Simulation summary

| Compound | Space group | Functional | Result |
|---|---|---|---|
| NpHf2Se6 | C2/m | r2SCAN+rVV10 | hole effective mass at 26° from the c axis 0.54 m_e; hole effective mass along the b axis 2.8 m_e; hole effective mass at 12° from [101] 3.0 m_e |
| trigonal NbMoGaC | #164 | r2SCAN | average interband contribution to Im(ε) in the 800–2500 nm range 30 |
| tetragonal MnIr$_{3}$Al$_{2}$ | #123 | r2SCAN | unscreened free-electron (Drude) plasma energy 4.43 eV; minimum unscreened plasma energy over polarizations 1.83 eV; lowest plasmon energy ħω_pl 20.66 eV; solar absorptance of an opaque sample 46 %; fraction of daylight transmitted by a 10-nm-thick film 25 %; energy width ΔE of the hyperbolic window 0.37 eV |
| BaTeS3 | Pnma | r2SCAN+rVV10 | band-gap shift per unit pressure -25.1 meV/GPa; theoretical bandgap volume deformation potential α$_{V}$ 0.77 eV; theoretical direct band gap deformation potential ∂E$_{g}$,dir/∂ln V 0.75 eV; bulk modulus 30.8 GPa |